We ran DFT-r2SCAN on amorphous Mo60W40 (remark: a learned potential made the glass; some cells are partly ordered; this method failed its lab check) and found that its κ_tot at 100 K is 2.70 W m-1 K-1, its κ_tot at 150 K is 3.90 W m-1 K-1, its κ_tot at 200 K is 5.06 W m-1 K-1, its κ_tot at 250 K is 6.22 W m-1 K-1, its κ_tot at 400 K is 9.68 W m-1 K-1 and its κ_tot at 500 K is 12.0 W m-1 K-1. When a-Ni5WB4 is calculated with DFT-r2SCAN (remark: a learned potential made the glass; this method failed its lab check), the κ_tot at 600 K is 8.98 W m-1 K-1.